DFT results

Crystal  Symmetry  System  Theory  Result
SrSn4Se5  Immm  -1% uniaxial strain along [010]  r²SCAN  largest Sr–ligand distance in the first coordination shell 3.108 Å; average transverse strain 0.093 %
Sr2Sc2O5  C2/m  at 10 GPa  r²SCAN  largest Sr–ligand distance in the first coordination shell 2.612 Å; dilatation ΔV/V -11.18 %
SrTiF5  C2/c  at 1.5 GPa  r²SCAN  largest Sr–ligand distance in the first coordination shell 2.542 Å; dilatation ΔV/V -2.223 %
BaSrMgAs2  Cmc21  at 0.5 GPa  r²SCAN  largest Sr–ligand distance in the first coordination shell 3.349 Å; dilatation ΔV/V -1.248 %
SrCu3O4  Cmmm  -1% uniaxial strain along [010]  r²SCAN  largest Sr–ligand distance in the first coordination shell 2.636 Å; average transverse strain 0.300 %
SrCu2O3  Pmmn  -1% uniaxial strain along [001]  PBEsol  largest Sr–ligand distance in the first coordination shell 2.612 Å; average transverse strain 0.089 %
SrO2  Cmcm  -  r²SCAN  largest Sr–ligand distance in the first coordination shell 2.568 Å
SrAl2O4  C2  +1.5% biaxial strain in the (010) plane  r²SCAN  largest Sr–ligand distance in the first coordination shell 2.726 Å; (010) out-of-plane strain -1.347 %